Simulation summary

We ran DFT-PBEsol on Ge2Sc2Te5 in No. 164 (remark: doubtful: it includes the strain energy of another functional's geometry) and found that its formation energy is -0.6 eV per atom. When YCu2Er in No. 225 is calculated with DFT-PBEsol, the density is 8.012 g/cm³, the mean distance to the nearest neighbour is 2.955 Å, the lattice constant a is 6.824 Å and the mean distance from the Er site to its 8 nearest neighbours is 2.955 Å. We ran DFT-r2SCAN on GeSiO4 in P21/c (+0.75% uniaxial strain along [001]) and found that its volume is 9 Å³ per atom. When HfCd2 in No. 227 is calculated with PET-OMat-S (machine-learned potential), the volume is 21 Å³ per atom. When Hf2ZrTiN4 in Pmm2 (-1% biaxial strain in the (001) plane) is calculated with PET-MAD-S 1.6 (machine-learned potential), the volume is 11 Å³ per atom. When InGa3Al2P6 in No. 8 (under biaxial strain of +1.6% in the (100) plane) is calculated with DFT-PBE, the hole mass (harmonic mean over directions) is 0.241 m_e, the energy relative to the unstrained cell is 5.562 meV/atom and the mean in-plane stress, positive in tension is 2.563 GPa. When Fe2O3 (R-3c) is measured, a = 5.039 Å (hematite, powder, natural sample, XRD Rietveld refinement) and the density is 5.12 g/cm³ (given as specific gravity). When alpha-Fe2O3 in R-3c is calculated with DFT-r2SCAN, the lattice constant a is 5.041 Å, the lattice constant c is 13.73 Å, the density is 5.266 g/cm³, the mean distance to the nearest neighbour is 1.920 Å, the shortest distance from O to its first shell of neighbours is 1.920 Å and the longest distance from O to its first shell of neighbours is 1.920 Å. When BaCaSn2O6 in No. 123 is calculated with MACE-MPA-0 (machine-learned potential), the bulk modulus is 142 GPa.